| crystal | space group | case | theory | result | experiment |
|---|---|---|---|---|---|
| NaPt8 | #164 | - | DFT (PBEsol) | density 19.44 g/cm³; energy above competing phases 55 meV/atom; states at Fermi level 1.33 per eV per atom | - |
| LaYSe2F2 | #166 | - | r2SCAN+rVV10 | density 5.07 g/cm³; energy above competing phases 72 meV/atom; cohesive energy 5.87 eV/atom | - |
| PtTi4O10 | #88 | - | r2SCAN meta-GGA | density 5.22 g/cm³; energy above competing phases 75 meV/atom; cohesive energy 6.23 eV/atom | - |
| Sc2Hf7N10 | #12 | - | r2SCAN meta-GGA | density 10.72 g/cm³; energy above competing phases -2 meV/atom; cohesive energy 7.32 eV/atom; states at Fermi level 0.21 per eV per atom | - |
| Cs2Ba4Ag2Au21 | R-3m | - | r2SCAN+rVV10 | density 12.48 g/cm³; energy above competing phases 45 meV/atom; cohesive energy 3.72 eV/atom; states at Fermi level 0.44 per eV per atom | - |
| TbMoSi | #59 | - | r2SCAN meta-GGA | density 8.03 g/cm³; states at Fermi level 0.502 per eV per atom | - |
| Be2(BO3)F | #167 | - | r2SCAN meta-GGA | density 2.24 g/cm³; energy above competing phases -54 meV/atom; cohesive energy 6.32 eV/atom | - |
| ScAl3C3 | #160 | - | r2SCAN meta-GGA | density 3.30 g/cm³; energy above competing phases 27 meV/atom; cohesive energy 5.84 eV/atom | - |
| Pt2CuB | Pnma | - | r2SCAN meta-GGA | density 15.46 g/cm³; energy above competing phases 16 meV/atom; cohesive energy 5.58 eV/atom; states at Fermi level 0.10 per eV per atom | - |
| Mn2FeO5 | #63 | - | r2SCAN meta-GGA | density 4.71 g/cm³; energy above competing phases 52 meV/atom; cohesive energy 5.05 eV/atom; states at Fermi level 0.19 per eV per atom | - |
| Zr3Os2Hg2 | #146 | - | r2SCAN meta-GGA | density 13.07 g/cm³; energy above competing phases 177 meV/atom; cohesive energy 5.11 eV/atom; states at Fermi level 0.44 per eV per atom | - |
| LiNbSeS | P63mc | - | r2SCAN+rVV10 | density 5.19 g/cm³; energy above competing phases 40 meV/atom; cohesive energy 4.89 eV/atom | - |
| Nb4Sn2C3 | #164 | - | r2SCAN+rVV10 | density 8.20 g/cm³; cohesive energy 6.85 eV/atom; states at Fermi level 0.367 per eV per atom | - |
| clinopyroxene MgGeO3 | #15 | - | r2SCAN meta-GGA | density 4.43 g/cm³; energy above competing phases -8 meV/atom; cohesive energy 5.17 eV/atom | MgGeO3 (ilmenite, R-3): density = 4.97 g/cm³ |
| marcasite LiO2 | #58 | - | r2SCAN+rVV10 | density 2.46 g/cm³; energy above competing phases 30 meV/atom; cohesive energy 3.48 eV/atom | - |
| Rh2PtIn3 | #71 | - | r2SCAN meta-GGA | density 12.25 g/cm³; energy above competing phases 49 meV/atom; cohesive energy 4.46 eV/atom; states at Fermi level 0.28 per eV per atom | - |
| Rh2ZnTe | R-3m | - | r2SCAN meta-GGA | density 9.93 g/cm³; energy above competing phases 98 meV/atom; cohesive energy 3.97 eV/atom; states at Fermi level 0.43 per eV per atom | - |
| Al4Si3O12 | #15 | - | r2SCAN meta-GGA | density 3.64 g/cm³; cohesive energy 6.38 eV/atom | - |
| Zr3N | #167 | - | r2SCAN meta-GGA | density 6.55 g/cm³; energy above competing phases 13 meV/atom; cohesive energy 6.49 eV/atom; states at Fermi level 0.78 per eV per atom | - |
| Li3AgAu2Ga6O12 | #162 | - | r2SCAN meta-GGA | density 7.55 g/cm³; energy above competing phases 28 meV/atom; cohesive energy 4.51 eV/atom | - |
| Tb6YTe8 | #225 | - | r2SCAN+rVV10 | density 7.45 g/cm³; energy above competing phases 10 meV/atom; states at Fermi level 0.38 per eV per atom | - |
| GdMnSc30Te16S32 | #25 | - | r2SCAN+rVV10 | density 3.86 g/cm³; energy above competing phases 45 meV/atom; cohesive energy 5.30 eV/atom | - |
| Lu2(CN2)3 | #12 | - | r2SCAN meta-GGA | density 5.89 g/cm³; energy above competing phases 17 meV/atom; cohesive energy 6.37 eV/atom | - |
| Sc7Ga(AsO4)8 | #42 | non-spin-polarized | r2SCAN meta-GGA | density 4.54 g/cm³; cohesive energy 5.36 eV/atom | - |
| V13S24 | #12 | - | r2SCAN meta-GGA | density 2.79 g/cm³; energy above competing phases 47 meV/atom; cohesive energy 4.61 eV/atom; states at Fermi level 0.22 per eV per atom | - |
| CaDyRu2Si2 | #129 | - | r2SCAN meta-GGA | density 6.55 g/cm³; energy above competing phases 14 meV/atom; states at Fermi level 0.60 per eV per atom | - |
| MgGe2Te3 | P-3m1 | - | r2SCAN+rVV10 | density 5.79 g/cm³; energy above competing phases 71 meV/atom; cohesive energy 3.23 eV/atom | - |
| Ba8Cu6I2O15 | #225 | - | r2SCAN+U | density 6.39 g/cm³; energy above competing phases 84 meV/atom | - |
| CuInTiS3 | Cmcm | - | r2SCAN meta-GGA | density 4.64 g/cm³; energy above competing phases 95 meV/atom; cohesive energy 4.24 eV/atom | - |
| Hf5Si4 | Pnma | - | r2SCAN meta-GGA | density 10.49 g/cm³; energy above competing phases 13 meV/atom; cohesive energy 6.45 eV/atom; states at Fermi level 0.44 per eV per atom | - |
| Ni2Pd4Cu3In3 | I4/mmm | - | r2SCAN meta-GGA | density 10.32 g/cm³; energy above competing phases 35 meV/atom; cohesive energy 4.02 eV/atom; states at Fermi level 0.29 per eV per atom | - |
| VS2 | R-3m | - | r2SCAN+rVV10 | density 2.72 g/cm³; energy above competing phases 264 meV/atom; cohesive energy 4.50 eV/atom | - |